Calculated properties

Formula	Symmetry	Method	Result
Zr3Ir2AuAl3	No. 189	r2SCAN	average atomic basin volume of zirconium from Bader analysis 13.7 Å³; average atomic basin volume of iridium from Bader analysis 30.1 Å³; average atomic basin volume of gold from Bader analysis 31.2 Å³; average atomic basin volume of aluminum from Bader analysis 9.1 Å³
PdAg2Bi	No. 216	r2SCAN	partial DOS of Pd 4d states at E_F per eV and Pd atom 0.20; partial DOS of Ag 4d states at E_F per eV and Ag atom 0.040; partial DOS of Bi 6s states at E_F per eV and Bi atom 0.034; partial DOS of Bi 6p states at E_F per eV and Bi atom 0.46
Ca2NiGe3	No. 69	r2SCAN	ρλ figure of merit along the worst transport axis 39.5 ×10⁻¹⁶ Ω m²
CePuI4	No. 74	r²SCAN+U	partial DOS of Ce 5d states at E_F per eV and Ce atom 0.76; partial DOS of Ce 4f states at E_F per eV and Ce atom 1.53; partial DOS of Pu 6d states at E_F per eV and Pu atom 0.49; partial DOS of Pu 5f states at E_F per eV and Pu atom 0.15; partial DOS of I 5p states at E_F per eV and I atom 0.032
YCo6Ge6	No. 71	r2SCAN	plasma frequency 2.09 eV; square root of the mean-square Fermi velocity 3.31 ×10⁵ m/s; ρλ 39.1 ×10⁻¹⁶ Ω m²; minimum plasma frequency 1.49 eV; Drude plasma energy (maximum over directions) 2.68 eV; ρ × λ (best axis) 25.0 ×10⁻¹⁶ Ω m²
MgAg4Zn2	No. 139	r2SCAN	partial DOS of Ag 4d states at E_F per eV and Ag atom 0.038; partial DOS of Zn 3d states at E_F per eV and Zn atom 0.006
Cu3Ga3SiSe8	P-4	r²SCAN shifted to the HSE06 gap	ordinary index n_o at 589 nm (E ⊥ c) 3.15; refractive index along the c axis at 589 nm 3.11
orthorhombic beta-sodium vanadyl phosphate	-	r²SCAN+U	energy offset ΔE to the next same-spin valence band 0.00 eV
TlBa5I4	I4/m	r²SCAN+rVV10	reflectivity at 450 nm 19 %; reflectivity at 550 nm 28 %; reflectivity at 633 nm 30 %; reflectivity at 650 nm 31 %
BaAgCu2Cl6	No. 2	r²SCAN+U+rVV10	4d-projected electron count per Ag site in the occupied bands 9.7; band center ε_4d − E_F of occupied Ag states -2.53 eV; 5p-projected electron count per Ba site in the occupied bands 6.0; band center ε_5p − E_F of occupied Ba states -11.99 eV; 3d-projected electron count per Cu site in the occupied bands 9.7; band center ε_3d − E_F of occupied Cu states -2.19 eV
Sc6RuIn5	No. 65	r2SCAN	shortest Sc–Ru bond length 2.84 Å; shortest Sc–In bond length 2.94 Å
barium hexafluoroiridate(IV)	No. 166	r2SCAN	average Ba Bader charge 1.79 e; average Ir Bader charge 2.16 e; average F Bader charge -0.66 e